Calculated properties

compound & symmetry & theory & result \\
\hline
Ti3Rh5Pd & P63/mcm, hexagonal & r2SCAN & unscreened Drude ħω_p 3.14 eV; unscreened plasma energy (minimum over polarisation directions) 2.77 eV; lowest volume plasmon energy Ep 9.96 eV; solar absorptivity of the opaque material 41 %; T_lum (film thickness 10 nm) 10 %; spectral width of the hyperbolic regime 0.00 eV \\
C12H13Cl3O & P21, monoclinic & r2SCAN+rVV10 & chlorine 3p occupation number per atom 5.1; normalized first moment of the occupied Cl 3p projected density of states about the VBM -1.96 eV \\
YGeF7 & P21/c & r2SCAN & enthalpy of formation -3.49 eV/atom \\
Ti5GeSb2 & I4/mcm, tetragonal & r2SCAN & volume-normalized absorption cross section of a small nanosphere in water (400–700 nm) 15 μm²/μm³; volume-normalized absorption cross section of a small nanosphere in water (700–1350 nm) 6.1 μm²/μm³ \\
BaCu2Ag & R-3m & r2SCAN & imaginary part of the dielectric constant due to interband transitions at 0.5 eV 67; imaginary part of the dielectric constant due to interband transitions at 0.75 eV 50; imaginary part of the dielectric constant due to interband transitions at 1 eV 30; imaginary part of the dielectric constant due to interband transitions at 1.25 eV 15; imaginary part of the dielectric constant due to interband transitions at 1.5 eV 11; imaginary part of the dielectric constant due to interband transitions at 2 eV 7.8 \\
K3CoO3 & P63/m, hexagonal & r2SCAN+U & average K Bader charge 0.82 e; average Co Bader charge 1.28 e; average O Bader charge -1.25 e \\
Ba2YTiO6 & Fm-3m & r2SCAN & Curie transition temperature 129 K; MFA critical temperature Tc 174 K; TCW 174 K; magnon energy bandwidth 872 meV \\
SrCuRuO5 & C2/c, monoclinic & r2SCAN & average volume per atom 12.6 Å^3/atom \\
ScGaGe2 & I4/mmm, tetragonal & r2SCAN & Ge–Ge nearest-neighbor distance 2.85 angstrom; dNN(Sc–Ga) 2.85 angstrom \\
LaIr2GaSi & I4mm, tetragonal & r2SCAN & volume-normalized absorption cross section of a small nanosphere in water (400–700 nm) 15 μm²/μm³; volume-normalized absorption cross section of a small nanosphere in water (700–1350 nm) 7.2 μm²/μm³ \\
C12H12N10O10S2Zn & P-1, triclinic & r2SCAN+rVV10 & electron effective mass at 6° from the b axis 2.2 mₑ; conduction-band effective mass at 16° from [1−11] 12 mₑ; electron effective mass m* along a direction tilted 23° from the reciprocal axis a* 24 mₑ \\
caesium hexafluorogermanate & Fm-3m, cubic & r2SCAN & enthalpy of formation -3.02 eV/atom \\